First-principles data

r2SCAN+rVV10 gives Si<sub>3</sub>S<sub>4</sub> [I-4m2] a calculated band gap of 0.00 eV.

As measured, Sc2S3 (Fddd) has a cohesive energy of 5.71 eV per atom (heats of formation). AFQMC on cohesion (with the RPA's size correction) predicts that Sc<sub>2</sub>S<sub>3</sub> [C2/m] has a cohesive energy by AFQMC of 5.56 eV per atom and a share of the cohesive energy that comes from correlation of 32 %.

r2SCAN+rVV10 predicts that Hg2Zn3O5 [P21] has a volume of 13.5 Å³/atom.

hybrid DFT (HSE06) predicts that ZnMn<sub>3</sub>Te<sub>4</sub> [P4/nmm] has a calculated least direct gap of 1.45 eV and a calculated band gap with spin-orbit coupling of 1.27 eV.

HSE06+D3 gives Cd<sub>4</sub>GeTe<sub>6</sub> [Cc] a net magnetic moment of 0.00 μB/atom.

DFT (r2SCAN) gives Fe<sub>8</sub>Sn [R-3] a net magnetic moment of 2.32 μB/atom.

r2SCAN+rVV10 gives P2S5 [C2] a calculated least direct gap of 2.56 eV.

B3LYP predicts that Ta<sub>3</sub>N<sub>3</sub>SeS<sub>2</sub> [Pmmn] has a volume of 30.0 Å³/atom.

r2SCAN+rVV10 predicts that Cu<sub>3</sub>SnO<sub>4</sub> [P-1] has a formation energy of -1.05 eV/atom.

DFT (r2SCAN) predicts that Y<sub>5</sub>N<sub>4</sub> [P-1] has a density of 5.55 g/cm³, an energy above competing phases of 11 meV/atom, a cohesive energy of 6.15 eV/atom and a states at Fermi level of 0.18 per eV per atom.

DFT (r2SCAN) gives AlGe<sub>2</sub>N<sub>3</sub> [Pnma] a density of 4.74 g/cm³, an energy above competing phases of 191 meV/atom and a cohesive energy of 4.73 eV/atom.

r2SCAN+rVV10 gives AgMg2AlSe4 [I-42m] a net magnetic moment of 0.00 μB/atom.

DFT (r2SCAN) predicts that Fe<sub>6</sub>Zn [Fmmm] (remark: the magnetic order is undecided) has a largest atomic moment of 2.81 μB, a magnetisation of 0.00 T, a size of the spin polarisation at Fermi level of 0.00 % and a lead of parallel spins over the best other order of -1 meV per magnetic atom.

r2SCAN+rVV10 predicts that ZrSi<sub>2</sub>S<sub>6</sub> [P2<sub>1</sub>/c] has a formation energy of -1.09 eV/atom.

r2SCAN+U gives Cu8Cr4Ge7O24 [P-3m1] a volume of 10.3 Å³/atom.

the RPA on formation and cohesion (on r2SCAN's orbitals) gives ZnBeWMoN<sub>4</sub> [P3m1] a formation energy by the RPA of -0.56 eV per atom and a cohesive energy by the RPA of 5.33 eV per atom.

DFT (r2SCAN) gives ZrCoAs [F-43m] a bulk modulus of 163 GPa.

DFT (r2SCAN) gives LaGaMoO<sub>6</sub> [P2<sub>1</sub>/m] a net magnetic moment of 0.00 μB/atom.

DFT (r2SCAN) predicts that the (10-2) facet of LuMoO<sub>4</sub>F [P2<sub>1</sub>/c] has a surface energy of 0.50 J/m2.

r2SCAN+U predicts that CoWBO<sub>6</sub> [P321] has a formation energy of -1.95 eV/atom.

DFT (r2SCAN) predicts that Cs5GeO3(NH)(NH2) [C2/m] (gap: HSE06, wavelength: 589, thickness: 500) has a calculated Kane energy of the transition across the least direct gap of 0.09 eV.

DFT (r2SCAN) gives Cr<sub>6</sub>Ga<sub>3</sub>CN<sub>2</sub> [P6<sub>3</sub>/mcm] an energy above competing phases of 17 meV/atom and a states at Fermi level of 0.54 per eV per atom.

r2SCAN+rVV10 predicts that the (001) facet of Pr<sub>2</sub>B<sub>4</sub>O<sub>8</sub>ICl [P-1] has a surface energy of 0.16 J/m2.

r2SCAN+rVV10 predicts that ScAs<sub>3</sub>S<sub>6</sub> [C2/m] has a formation energy of -0.60 eV/atom.